First-principles data

| Crystal | Symmetry | Functional | Result |
|---|---|---|---|
| BaMnCoP2 | I-4m2 | HSE06 | theoretical bandgap Eg for a single spin orientation 1.05 eV |
| GaIn₂Ru₂ | P4/mbm, no. 127 | r2SCAN | CIELAB lightness L* 71; CIE 1976 a* coordinate -3; CIELAB b* (+ yellow, − blue) 8; chroma (C*ab) 8 |
| YPd8Cu4 | I4/mmm | r2SCAN | spectral width of the hyperbolic regime 0.00 eV; mean interband ε″ (800–2500 nm) 39 |
| UY₂Na₃Te₆ | C2/m, no. 12 | r2SCAN+rVV10 | magnetization M 0.00 μB per atom |